Within GGA-PBEsol, molybdenum at a Σ3 (112)[11̄0] symmetrical tilt grain boundary in face-centered cubic copper (substituted for Cu, areal solute concentration 1.6 atoms/nm²) (remark: the functionals differ on the solute's moment) is found to have a Mo solute magnetic moment of 0.00 μ_B.